First-principles data

Crystal & Space group & System & Theory & Remark & Result \\
\hline
gas-phase reaction BMe2(CF3) → BMe(CF3) + Me & - & - & ωB97M-V//PBE0-D3(BJ) & not checked against measurements & bond dissociation enthalpy, ΔH_298 461.0 kJ mol⁻¹; Gibbs free energy of reaction at 298 K and 1 bar 413 kJ mol⁻¹; Gibbs free energy of reaction at 500 K and 1 bar 379 kJ mol⁻¹; Gibbs free energy of reaction at 700 K and 1 bar 345 kJ mol⁻¹ \\
2H-AlN & - & vacancy on N's site, defects of charge +3 at 1×10²⁰ cm⁻³, no scattering by free electrons or holes, mean over crystal directions & r²SCAN + T-matrix and Boltzmann transport & this method missed its lab check on dopants that give free carriers; the defect's scattering is probably a little low; a lower structure may have been missed; this charge state may not be the stable one & κ_lat(200 K) 208 W/mK; κ_lat(400 K) 110 W/mK; κ_lat(600 K) 78.3 W/mK \\
InGaZnO₄ (amorphous) & - & O atom (bonded to 2 In, 1 Ga and 1 Zn; to 1 In, 1 Ga and 1 Zn without the defect; 3.54 Å from the defect) at interstitial H (charge -1; as a hydroxyl; nearest metals Ga at 2.4 Å, In at 2.5 Å, In at 2.7 Å, In at 2.9 Å and In at 3.1 Å) & r2SCAN & not checked against measurements; a learned potential made the glass; metals trap two of the electrons, and in HSE06 such forms are almost never as stable as charge +1; includes a lasting rearrangement of the glass; without the cell's charged background, about 0.2 eV higher per unit of positive charge; with the core hole its sign may differ & initial-state O 1s core-level shift (CLS) from the mean O binding energy in the defect-free film 0.04 eV; initial-state contribution to the O 1s binding energy shift, referenced to the same atom with no defect present 0.52 eV \\
decomposition of surface-bound CH₂C(CH₂)N to surface-bound CH₂CN and CH₂ on silicon-terminated NiSi₂(111) & - & - & rev-vdW-DF2 & this method missed its lab check & activation energy (Ea) relative to the adsorbed reactant state 1.84 eV \\
dissociation of adsorbed SiH₂SiH₂ into 2 adsorbed SiH₂ on the Si-terminated NbSi₂(101̄2) surface & - & - & harmonic transition-state theory on RPBE//rev-vdW-DF2 & an adsorbate has partly split & log10 k_fwd (s⁻¹) at 200 °C 8.2; log10 k_fwd (s⁻¹) at 300 °C 8.9; log10 k_fwd (s⁻¹) at 400 °C 9.4 \\
zinc-blende AlP & F-43m & Zr on Al's site, charge +1, no free-carrier scattering & r²SCAN + T-matrix and Boltzmann transport & this method missed its lab check on dopants that give free carriers; the defect's scattering is probably a little low & critical defect density nc for a 10% loss of lattice thermal conductivity (LTC) at 300 K 2.9e+18 cm^-3; critical defect density nc for a 50% loss of lattice thermal conductivity (LTC) at 300 K 5.9e+19 cm^-3 \\
a parallel bilayer of MoSe2 sliding from AbA BcB to AbA CaC stacking & - & under a vertical pressure of 0.5 GPa, sites lettered from the bottom, anions in capitals & LDA & not checked against measurements & lattice parameter fixed to that of the isolated monolayer 3.244 Å; change in the electrostatic potential jump, upper minus lower vacuum 154.9 mV; switchable P_2D (half the absolute change in vertical dipole per area) 0.686 pC/m; sliding barrier ΔE 24.53 meV per unit cell; area-normalized sliding barrier 2.691 meV/Å^2; ideal interlayer shear strength 733 MPa \\
2H-MoS₂ & - & C_S, 2H phase, at the experimental lattice parameters, q = 0 & r2SCAN & - & average Bader charge of 3 Mo atoms 2.0 Å from the defect center 1.32 e; q_Bader(S) for one atom 2.5 Å from the defect center -0.57 e; average Bader charge of 6 S atoms 3.2 Å from the defect center -0.63 e; average Bader charge of 3 Mo atoms 3.8 Å from the defect center 1.26 e; average Bader charge of 6 S atoms 4.0 Å from the defect center -0.64 e \\